1. KRb2VO4 (I-42m), at 2.5 GPa: r²SCAN length of lattice vector a 6.738 Å, length of lattice vector c 6.762 Å, ρ 3.515 g cm⁻³, average distance from each atom to its closest neighbor 2.085 Å, average of the 4 shortest interatomic distances from the Rb site 2.671 Å
2. Pb₂Tl₂S₃ (C2/m, no. 12): r2SCAN+rVV10 length of lattice vector a 13.94 Å, unit cell dimension b 4.144 Å, length of lattice vector c 6.765 Å, ρ 7.842 g cm⁻³, average distance from each atom to its closest neighbor 2.779 Å, conventional unit-cell parameter β 94.97 °